First-principles data

According to HSE06, ordered HgSe$_{0.6}$Te$_{0.4}$ (space group R3m) has an average volume per atom of 31.8 Å^3/atom.

According to BEEF-vdW, ordered In$_{0.25}$Al$_{0.75}$ (space group C2/m) has an average volume per atom of 19.3 Å^3/atom.